Calculated properties

compound & space group & functional & G [GPa] & elastic modulus [GPa] \\
\hline
Sc$_6$Ir$_{16}$Si$_7$ & Fm-3m, #225 & r²SCAN & 76 & 205 \\